Simulation summary

hybrid DFT (HSE06) predicts that the boron-beryllium pair (B_Ga–Be_i) in α-gallium mononitride (charge +1, spin 1/2, about Cs symmetry, nucleus: Ga with 4 N at 1.94 to 2.04 Å, 3.29 Å from the atom with the most spin) (remark: this charge is never the stable one) has a ⁶⁹Ga quadrupolar coupling constant CQ of -14.0 MHz, a quadrupole asymmetry parameter of 0.85, an atomic spin population (Voronoi partitioning) of 0.034 electrons, a l = 0 projected spin population in the atom's PAW sphere of 0.016 electrons and a PAW-sphere p spin population of the atom of 0.017 electrons.